Al4Nb2Sc (I4/mmm, no. 139) was studied in GGA-PBEsol (remark: without LO-TO splitting), where its highest Γ-point phonon frequency equals 409 cm^-1.
Cl4K2Te (I4/mmm, no. 139) was studied in PET-MAD-S 1.6 (machine-learned potential) (remark: without LO-TO splitting), where its highest Γ-point phonon frequency equals 260 cm^-1.
Cu3GeN (Pm-3m, no. 221) was studied in r²SCAN (remark: without LO-TO splitting), where its highest Γ-point phonon frequency equals 480 cm^-1.
Within GGA-PBEsol, AsF6InV (P3, no. 143) (remark: without LO-TO splitting) is found to have a highest Γ-point phonon frequency of 495 cm^-1.
Within r²SCAN, STeTl (Cmcm, no. 63) (at p = 4.5 GPa) (remark: without LO-TO splitting) is found to have a highest Γ-point phonon frequency of 228 cm^-1.
Mo2NbIr (P42/mmc) was studied in SevenNet-l3i5 (machine-learned potential) (remark: without LO-TO splitting), where its highest Γ-point phonon frequency equals 297 cm^-1.
Within GGA-PBEsol, As2BrISr4 (R-3m, no. 166) (remark: without LO-TO splitting) is found to have a highest Γ-point phonon frequency of 184 cm^-1.
Within HSE06, Ti5Ge (Cmmm) (remark: without LO-TO splitting) is found to have a highest Γ-point phonon frequency of 304 cm^-1.
Within GGA-PBEsol, TiAgZnAl (Pmmm) (remark: without LO-TO splitting) is found to have a highest Γ-point phonon frequency of 331 cm^-1.
SiTa (Cmcm, no. 63) was studied in LDA (remark: without LO-TO splitting), where its highest Γ-point phonon frequency equals 474 cm^-1.
Within r2SCAN+D3(BJ), HfO6Zr2 (Cm, no. 8) (remark: without LO-TO splitting) is found to have a highest Γ-point phonon frequency of 780 cm^-1.
Lu2PdAg (P4/mmm) (+1.5% uniaxial strain along [110], other dimensions held) was studied in MACE-MPA-0 (machine-learned potential) (remark: without LO-TO splitting), where its highest Γ-point phonon frequency equals 90 cm^-1.